DFT results

[PBE] Ag4SbAs (space group P4mm), +1.5% uniaxial strain along [100]: lattice constant c = 6.744 Å, density = 8.487 g/cm³, mean distance to the nearest neighbour = 2.773 Å, shortest distance from Sb to its first shell of neighbours = 2.750 Å, longest distance from Sb to its first shell of neighbours = 3.021 Å, mean transverse strain = -0.580 %